First-principles data

Q: What does r2SCAN give for Ga1 N1 Sc3 (Pm-3m, no. 221) (remark: without LO-TO splitting)?
A: The maximum zone-center phonon frequency (no LO-TO splitting) is 532 cm⁻¹.

Q: What does PBEsol give for Bi1 In1 Te3 (P21/m, no. 11) (remark: without LO-TO splitting)?
A: The maximum zone-center phonon frequency (no LO-TO splitting) is 186 cm⁻¹.

Q: What does SevenNet-0 (machine-learned potential) give for P2 Sc1 Ti1 (P4/mmm, no. 123) (remark: without LO-TO splitting)?
A: The maximum zone-center phonon frequency (no LO-TO splitting) is 334 cm⁻¹.

Task: estimate the PBEsol result for Cr2 Ir1 (Cmcm, no. 63) (+1.12% shear deformation between [100] and [010]) (remark: without LO-TO splitting).
Answer: maximum zone-center phonon frequency (no LO-TO splitting) 274 cm⁻¹